DFT results

## monoclinic SrV2O5 (P2_1/m)
PBEsol+DMFT results
largest screened d-shell local moment in the paramagnetic phase: 0.992 μB
max. instantaneous d moment: 1.579 μB

## AuCoF6, 2D slab
PBEsol+DMFT results
largest screened d-shell local moment in the paramagnetic phase: 3.767 μB
max. instantaneous d moment: 3.797 μB

## rhombohedral Mg2InCr3S8 (R-3m), nickel atom occupying a chromium lattice site (NiCr), 1 of 6 replaced
PBEsol+DMFT results
remark: not the ground state
largest screened d-shell local moment in the paramagnetic phase: 3.145 μB
max. instantaneous d moment: 3.344 μB

## (100)-oriented tetragonal HfFeNiSi2 surface (I-4m2), 3.7 Å slab
PBEsol+DMFT results
largest screened d-shell local moment in the paramagnetic phase: 0.618 μB
max. instantaneous d moment: 1.817 μB
ratio of the quasiparticle effective mass to the band mass: 1.516

## hexagonal Mn3Ga, hafnium atom occupying a manganese lattice site (HfMn), 1 of 18 replaced
PBEsol+DMFT results
remark: not the ground state
largest screened d-shell local moment in the paramagnetic phase: 3.072 μB
max. instantaneous d moment: 3.367 μB

## tetragonal CaCo2Si2N (I4/mmm)
PBEsol+DMFT results
largest screened d-shell local moment in the paramagnetic phase: 0.134 μB
max. instantaneous d moment: 1.339 μB
ratio of the quasiparticle effective mass to the band mass: 1.272

## tetragonal TiMnO4 (I-4m2), vanadium atom occupying a manganese lattice site, 1 of 5 replaced
PBEsol+DMFT results
largest screened d-shell local moment in the paramagnetic phase: 2.964 μB
max. instantaneous d moment: 3.160 μB

## A15 Cr3Ir, aluminum atom occupying an iridium lattice site (AlIr), 1 of 8 replaced
PBEsol+DMFT results
largest screened d-shell local moment in the paramagnetic phase: 0.475 μB
max. instantaneous d moment: 2.060 μB

## V2Pd (P4/nmm)
PBEsol+DMFT results
largest screened d-shell local moment in the paramagnetic phase: 0.296 μB
max. instantaneous d moment: 1.956 μB

## (110)-oriented cubic TiVFeCo surface (F-43m), 6.1 Å slab
PBEsol+DMFT results
largest screened d-shell local moment in the paramagnetic phase: 0.619 μB
max. instantaneous d moment: 2.125 μB
ratio of the quasiparticle effective mass to the band mass: 1.636

## tetragonal V5Se4 (I4/m)
PBEsol+DMFT results
largest screened d-shell local moment in the paramagnetic phase: 0.373 μB
max. instantaneous d moment: 1.940 μB

## (110)-oriented tetragonal CrMn2Al surface (P4/mmm), 4.0 Å slab
PBEsol+DMFT results
largest screened d-shell local moment in the paramagnetic phase: 1.907 μB
max. instantaneous d moment: 2.703 μB
ratio of the quasiparticle effective mass to the band mass: 3.557